First-principles data

MgCN2 (R-3m, rhombohedral), at 600 K by r2SCAN → lattice thermal conductivity along the a axis 12 W m⁻¹ K⁻¹, κ_L along b 12 W m⁻¹ K⁻¹, phonon thermal conductivity parallel to c 14 W m⁻¹ K⁻¹
K3LuP2O8 (P21/m, monoclinic), at 300 K by r2SCAN → 50% thermal conductivity accumulation frequency 47 cm^-1
R-3m RbErO2(0001) on P3121 GeO2(10-10) by r2SCAN+rVV10 with HSE06 band edges (remark: 4f levels left out) → valence band offset E_v(RbErO2) − E_v(GeO2) 4.52 eV, conduction band offset E_c(RbErO2) − E_c(GeO2) 4.18 eV
NbLaCa2O6 (R3, rhombohedral), Zr on the La site by r2SCAN with HSE06 band edges (remark: further charges may be stable) → charge-state transition level (0/+1) under the CBM 0.89 eV
Sr3Sb2Te2S4 (R-3m, rhombohedral) by r2SCAN+rVV10 and r2SCAN → effective mass of the hole polaron 2.8 m₀
Mg2SiO4 (P-3m1), O vacancy, site 6i at 0.19 0.81 0.22, in the growth that favours it most by r2SCAN with HSE06 band edges (remark: further charges may be stable) → formation energy for E_F in the middle of the band gap 1.53 eV
AuPd2Ac2 (Cmmm, orthorhombic), Mössbauer hyperfine parameters of 197Au by r2SCAN → Mössbauer quadrupole splitting of gold -3.08 mm/s, main component V_zz of the EFG tensor at Au -29.0 ×10²¹ V/m², electric field gradient asymmetry η at the gold nucleus 0.06
Ca2Pd4AuAs3 (P-4m2), 197Au Mössbauer spectrum by r2SCAN → Mössbauer quadrupole splitting of gold 0.46 mm/s, main component V_zz of the EFG tensor at Au 4.37 ×10²¹ V/m², electric field gradient asymmetry η at the gold nucleus 0.00
non-crystalline Se69Te24Ge7 by r2SCAN+rVV10 → formation energy E_f 0.022 eV/atom
IrPdCs2O6 (P-3m1, trigonal) by r2SCAN → main component V_zz of the EFG tensor at Ir -2.45 ×10²¹ V/m², electric field gradient asymmetry η at the iridium nucleus 0.00
Au2Pd3Mn3 (Pmmm, orthorhombic) by r2SCAN with spin–orbit coupling → magnetocrystalline anisotropy energy per unit volume 0.46 MJ/m³, magnetic anisotropy energy (MAE) 0.12 meV per magnetic atom, μ₀H_a 2.5 T
In2ZnCu2S5 (Cm, monoclinic) by r2SCAN → √⟨u²⟩ per Cartesian component for Cu at 0 K 0.055 Å, √⟨u²⟩ per Cartesian component for Zn at 0 K 0.049 Å, √⟨u²⟩ per Cartesian component for In at 0 K 0.041 Å, √⟨u²⟩ per Cartesian component for S at 0 K 0.051 Å